An In atom (bonded to 5 O; 3.97 Å from the defect) at interstitial H (charge -1; as a hydroxyl; nearest metals Zn at 2.4 Å, Zn at 2.4 Å, In at 2.6 Å, In at 2.7 Å and Ga at 3.1 Å) in In-Ga-Zn oxide (amorphous, 5:1:6 metal atomic ratio) was studied in r2SCAN meta-GGA (remark: such values missed their lab check, which had only other elements; a learned potential made the glass; it may ionize in a larger cell; metals trap two of the electrons, and in HSE06 such forms are almost never as stable as charge +1), where its ¹¹⁵In NQCC (C_Q) equals 269 MHz and its quadrupolar asymmetry equals 0.70.

An In atom (bonded to 6 O at 2.07 to 2.45 Å) in amorphous InZnO_x (In/Zn = 2/1) (defect-free, quenched sample 3) was studied in HSE06 on r2SCAN geometries (remark: such values missed their lab check, which had only other elements; a learned potential made the glass; the sign means little, as η is near 1), where its ¹¹⁵In NQCC (C_Q) equals -214 MHz.

An In atom (bonded to 6 O at 2.12 to 2.52 Å) in amorphous In-Ga oxide (In:Ga = 3:1) (defect-free, quenched sample 5) was studied in HSE06 on r2SCAN geometries (remark: such values missed their lab check, which had only other elements; a learned potential made the glass), where its ¹¹⁵In NQCC (C_Q) equals 286 MHz.

An In atom (bonded to 5 O; to 6 O without the defect; 3.08 Å from the defect) at interstitial H (charge -1; as a hydroxyl; nearest metals In at 2.6 Å, In at 2.7 Å, In at 2.7 Å, In at 3.0 Å and In at 3.1 Å) in amorphous InZnO_x (In/Zn = 5/1) was studied in LAK on r2SCAN geometries (remark: such values missed their lab check, which had only other elements; a learned potential made the glass; it may ionize in a larger cell; metals trap two of the electrons, and in HSE06 such forms are almost never as stable as charge +1; includes a lasting rearrangement of the glass; the sign means little, as η is near 1), where its ¹¹⁵In NQCC (C_Q) equals 180 MHz.

Within LAK on r2SCAN geometries, an In atom (bonded to 5 O; 3.31 Å from the defect) at interstitial H (charge -1; as H on metal; nearest metals Ga at 1.5 Å, Ga at 1.7 Å, Ga at 2.9 Å, In at 3.0 Å and In at 3.3 Å) in amorphous In-Ga oxide (In:Ga = 1:1) (remark: such values missed their lab check, which had only other elements; a learned potential made the glass; usually not the lowest form at this charge; the sign means little, as η is near 1) is found to have a ¹¹⁵In NQCC (C_Q) of -141 MHz.

An In atom (with a share of the trapped electrons; neighbours O at 2.10, 2.13, 2.17 and 2.24 Å; nearest metal In at 2.99 Å; 2.02 Å from the defect) at an O vacancy (charge 0; the missing O was bonded to 3 In; nearest metals In at 1.7 Å, In at 2.0 Å, In at 2.2 Å, In at 3.2 Å and In at 3.3 Å) in amorphous In-Ga oxide (In:Ga = 2:1) was studied in LAK on r2SCAN geometries (remark: such values missed their lab check, which had only other elements; a learned potential made the glass; the sign means little, as η is near 1), where its ¹¹⁵In NQCC (C_Q) equals -106 MHz and its quadrupolar asymmetry equals 0.92.

Within HSE06 on r2SCAN geometries, an In atom (bonded to 5 O at 2.06 to 2.19 Å) in In-Ga-Zn oxide (amorphous, 10:1:1 metal atomic ratio) (defect-free, quenched sample 7) (remark: such values missed their lab check, which had only other elements; a learned potential made the glass) is found to have a ¹¹⁵In NQCC (C_Q) of 185 MHz.

Within r2SCAN meta-GGA, an In atom (bonded to 6 O; 4.00 Å from the defect) at an O vacancy holding one H (charge -1; as H on metal; the missing O was bonded to 2 In, 1 Ga and 1 Zn; nearest metals Zn at 2.0 Å, Ga at 2.1 Å, In at 2.3 Å, In at 2.5 Å and In at 3.2 Å) in In-Ga-Zn oxide (amorphous, 3:1:1 metal atomic ratio) (remark: such values missed their lab check, which had only other elements; a learned potential made the glass; it may ionize in a larger cell; metals trap two of the electrons, and in HSE06 such forms are almost never as stable as charge +1; the sign means little, as η is near 1) is found to have a ¹¹⁵In NQCC (C_Q) of -277 MHz and a quadrupolar asymmetry of 0.97.

An In atom (bonded to 6 O at 2.10 to 2.25 Å) in In-Ga-Zn oxide (amorphous, 4:1:1 metal atomic ratio) (defect-free, quenched sample 6) was studied in HSE06 on r2SCAN geometries (remark: such values missed their lab check, which had only other elements; a learned potential made the glass), where its ¹¹⁵In NQCC (C_Q) equals 110 MHz.

Within LAK on r2SCAN geometries, an In atom (bonded to 5 O; 3.48 Å from the defect) at interstitial H (charge -1; as H on metal; nearest metals Ga at 1.6 Å, Ga at 1.8 Å, Ga at 2.9 Å, Ga at 3.1 Å and In at 3.2 Å) in amorphous InGaO_x (In/Ga = 1/2) (remark: such values missed their lab check, which had only other elements; a learned potential made the glass; usually not the lowest form at this charge; includes a lasting rearrangement of the glass) is found to have a ¹¹⁵In NQCC (C_Q) of 61 MHz.

Within HSE06 on r2SCAN geometries, an In atom (bonded to 6 O; 2.58 Å from the defect) at interstitial H (charge +1; as a hydroxyl; nearest metals Zn at 2.3 Å, Zn at 2.5 Å, Zn at 2.5 Å, Zn at 2.5 Å and In at 2.6 Å) in amorphous InZnO_x (In/Zn = 1/3) (remark: such values missed their lab check, which had only other elements; a learned potential made the glass) is found to have a ¹¹⁵In NQCC (C_Q) of 165 MHz.

An In atom (bonded to 5 O at 2.03 to 2.29 Å) in In-Ga-Zn oxide (amorphous, 3:2:1 metal atomic ratio) (defect-free, quenched sample 6) was studied in HSE06 on r2SCAN geometries (remark: such values missed their lab check, which had only other elements; a learned potential made the glass), where its ¹¹⁵In NQCC (C_Q) equals 187 MHz.

An In atom (with a share of the trapped electrons; neighbours O at 2.14, 2.26, 2.28, 2.34 and 2.39 Å; nearest metal In at 2.86 Å; 2.01 Å from the defect) at an O vacancy holding one H (charge -1; as H on metal; the missing O was bonded to 3 In and 1 Zn; nearest metals In at 2.0 Å, In at 2.0 Å, Zn at 2.3 Å, In at 2.5 Å and In at 3.7 Å) in In-Ga-Zn oxide (amorphous, 5:1:3 metal atomic ratio) was studied in r2SCAN meta-GGA (remark: such values missed their lab check, which had only other elements; a learned potential made the glass; it may ionize in a larger cell; metals trap two of the electrons, and in HSE06 such forms are almost never as stable as charge +1), where its ¹¹⁵In NQCC (C_Q) equals -237 MHz and its quadrupolar asymmetry equals 0.35.

Within LAK on r2SCAN geometries, an In atom (bonded to 6 O; 2.63 Å from the defect) at interstitial H (charge -1; as a hydroxyl; nearest metals In at 2.4 Å, In at 2.6 Å, In at 2.6 Å, In at 2.9 Å and In at 2.9 Å) in In₂O₃ (amorphous) (remark: such values missed their lab check, which had only other elements; a learned potential made the glass; it may ionize in a larger cell; metals trap two of the electrons, and in HSE06 such forms are almost never as stable as charge +1; includes a lasting rearrangement of the glass) is found to have a ¹¹⁵In NQCC (C_Q) of -319 MHz.

An In atom (bonded to 6 O; 3.86 Å from the defect) at an O vacancy holding one H (charge +1; as H on metal; the missing O was bonded to 1 In and 2 Zn; nearest metals Zn at 1.9 Å, Zn at 2.0 Å, In at 2.1 Å, In at 3.3 Å and Ga at 3.4 Å) in In-Ga-Zn oxide (amorphous, 3:1:2 metal atomic ratio) was studied in HSE06 on r2SCAN geometries (remark: such values missed their lab check, which had only other elements; a learned potential made the glass), where its ¹¹⁵In NQCC (C_Q) equals -228 MHz.

An In atom (bonded to 6 O; 3.96 Å from the defect) at an O vacancy (charge +2; the missing O was bonded to 2 In and 2 Ga; nearest metals Ga at 2.4 Å, In at 2.5 Å, Ga at 2.6 Å, In at 2.9 Å and In at 3.6 Å) in amorphous In-Ga-Zn oxide (In:Ga:Zn = 2:3:1) was studied in LAK on r2SCAN geometries (remark: such values missed their lab check, which had only other elements; a learned potential made the glass), where its ¹¹⁵In NQCC (C_Q) equals 236 MHz.

An In atom (bonded to 4 O; 2.99 Å from the defect) at interstitial H (charge -1; as H on metal; nearest metals Zn at 1.6 Å, Ga at 2.9 Å, In at 3.0 Å, Zn at 3.0 Å and In at 3.5 Å) in In-Ga-Zn oxide (amorphous, 2:1:2 metal atomic ratio) was studied in LAK on r2SCAN geometries (remark: such values missed their lab check, which had only other elements; a learned potential made the glass; usually not the lowest form at this charge), where its ¹¹⁵In NQCC (C_Q) equals -307 MHz.

Within r2SCAN meta-GGA, an In atom (bonded to 6 O; 3.90 Å from the defect) at an O vacancy holding one H (charge +1; as H on metal; the missing O was bonded to 1 In and 2 Ga; nearest metals Ga at 1.8 Å, In at 2.3 Å, Zn at 2.8 Å, Zn at 2.8 Å and Zn at 3.1 Å) in amorphous In-Ga-Zn oxide (In:Ga:Zn = 1:2:1) (remark: such values missed their lab check, which had only other elements; a learned potential made the glass) is found to have a ¹¹⁵In NQCC (C_Q) of 148 MHz and a quadrupolar asymmetry of 0.74.

Within HSE06 on r2SCAN geometries, an In atom (bonded to 6 O; 3.60 Å from the defect) at an O vacancy holding two H (charge 0; as two H on metals; the missing O was bonded to 3 In and 1 Ga; nearest metals Ga at 1.9 Å, In at 2.3 Å, In at 2.4 Å, In at 2.8 Å and Zn at 3.3 Å) in low-density amorphous InGaZnO₄ (5.53 g/cm³) (remark: such values missed their lab check, which had only other elements; a learned potential made the glass; includes a lasting rearrangement of the glass; the sign means little, as η is near 1) is found to have a ¹¹⁵In NQCC (C_Q) of 228 MHz.

Within r2SCAN meta-GGA, an In atom (bonded to 5 O; 2.47 Å from the defect) at an O vacancy holding two H (charge +2; as one H on metal and a hydroxyl; the missing O was bonded to 2 In and 2 Zn; nearest metals Zn at 1.9 Å, In at 2.1 Å, Zn at 2.6 Å, In at 3.0 Å and In at 3.6 Å) in amorphous InZnO_x (In/Zn = 1/1) (remark: such values missed their lab check, which had only other elements; a learned potential made the glass) is found to have a ¹¹⁵In NQCC (C_Q) of -146 MHz and a quadrupolar asymmetry of 0.63.